1. Mg1 Pb3 Se4 in R3̄m, rhombohedral, -1.5% uniaxial strain along [1-100]: r²SCAN average transverse strain 0.477 %
2. ordered Sc₂Te₀.₅Se₂.₅ in C2, monoclinic, +2.4% uniaxial strain along [100]: GGA-PBEsol volume per atom 24.7 Å^3/atom
3. Ga1 Hf2 Ni4 Zn1 in P3̄m1, trigonal: LAK reflectivity R(λ = 589 nm) 46.46 %, 589 nm refractive index 2.568, absorption index k at 589 nm 2.541, 193 nm refractive index 1.472, absorption index k at 193 nm 2.236
4. P1 Sc2 Se1 in Pmmn, orthorhombic, +0.75% biaxial strain in the (001) plane: optPBE-vdW calculated energy band gap 0.00 eV
5. Ni5 Si1 in Cmmm, orthorhombic, +0.8% biaxial strain in the (001) plane: r²SCAN calculated energy band gap 0.00 eV
6. Ga12 Y1 in Fm3̄m, cubic: SCAN (remark: doubtful: it includes the strain energy of another functional's geometry) enthalpy of formation 0.01 eV per atom
7. Ge1 S3 Sn1 in P3̄1m, trigonal: r2SCAN+rVV10 ρ_calc 4.161 g/cm3, avg. NN distance r_NN 2.330 Å, a-axis length 6.387 Å, c lattice constant 6.494 Å, average distance from the S site to its first coordination shell 2.220 Å; vs observed: Ge1 S3 Sn1 (monoclinic, P21/c): density = 3.879 g/cm³ (calculated from X-ray cell)
8. Li1 Na1 S4 V2 in P3̄m1, trigonal: GGA-PBEsol c13 39.21 GPa, c33 152.7 GPa, c44 50.62 GPa, Poisson's ratio (Voigt–Reuss–Hill average) 0.221, longitudinal sound velocity v_l (polycrystalline) 6.748 km/s, transverse sound velocity v_t of the polycrystalline aggregate 4.040 km/s
9. Ga1 Pd1 S8 W4 in F4̄3m, cubic: HSE calculated energy band gap 0.00 eV
10. Al1 Fe2 Hf1 in Fm3̄m, cubic, +2% uniaxial strain along [110]: rVV10 mean density of states in a window of roughly ±0.2 eV centred on E_F 1.086 states/eV per atom, average v_F 1.932 10⁵ m/s, spin polarization near E_F -75.00 %, largest local magnetic moment (spin contribution) 0.523 μ_B, elastic strain energy 3.952 meV atom⁻¹, σ_uniaxial (tensile > 0) 4.628 GPa
11. MgCd in P4/mmm: GGA-PBEsol calculated energy band gap 0.00 eV
12. Ga2 S3 Te2 in C2/m, monoclinic: r2SCAN+rVV10 (remark: doubtful) hole eff. mass (directional harmonic avg.) 0.226 m0
13. CaMg5As4 in P-3m1, -1% biaxial strain in the (0001) plane: r²SCAN hole eff. mass (directional harmonic avg.) 0.276 m0, elastic strain energy 2.036 meV atom⁻¹, average in-plane stress (tensile positive) -1.466 GPa
14. ordered Cd₀.₅Zn₀.₅Te in Pmm2, orthorhombic: r²SCAN volume per atom 31.8 Å^3/atom
15. Al5 Ga3 N7 Sb1 in P3m1, trigonal: LDA (remark: doubtful: it includes the strain energy of another functional's geometry) enthalpy of formation -1.06 eV per atom
16. Nb5Ir7 in Pmm2, -2.4% uniaxial strain along [010]: r²SCAN a-axis length 2.849 Å, cell length b 13.38 Å, c lattice constant 4.866 Å, ρ_calc 16.20 g/cm3, avg. NN distance r_NN 2.720 Å, shortest Ir–X distance (X in the first shell) 2.690 Å